When SnGeO4 (P-421m) is calculated with RPBE+D3 (remark: doubtful: it includes the strain energy of another functional's geometry), the E_f is -1.5 eV atom⁻¹.
When the (10-10) surface of VMoN2 (P-3m1) (7.2 Å film) is calculated with LDA (remark: doubtful: it includes the strain energy of another functional's geometry), the surface energy per unit area is 2.7 J/m^2.
We ran GGA-PBEsol on a neutral missing molybdenum atom (v_Mo) in HfMoN₂ (P6̄m2) (32-atom cell, from the pure elements) and found that its E_form is 0.2 eV.
We ran r²SCAN on a silicon atom occupying a gallium lattice site (Si_Ga) in FeGa (Pm3̄m) (1 in 16) and found that its substitution energy is -0.3 eV.
When Ga substituting for Si (site 1 of 10) in GeSi5 (Pm) (2.5% Ga) is calculated with GGA-PBEsol, the calculated largest Eg near the Fermi energy is 0.274 eV and the calculated HOMO-LUMO energy gap ΔEHL is 0.000 eV.
We ran r²SCAN on B2 CoGa (Pm3̄m) and found that its DOS near EF (about ±0.4 eV) is 0.500 states/eV per atom.
When Zn3WN4 (Pmn21) is calculated with r²SCAN, the orientationally averaged effective hole mass (harmonic average) is 1.346 m_0.
When Al substituting for Pb in PbMgSeTe (R3m) (1 in 7) is calculated with LDA (remark: doubtful: it includes the strain energy of another functional's geometry), the substitution energy is 0.7 eV.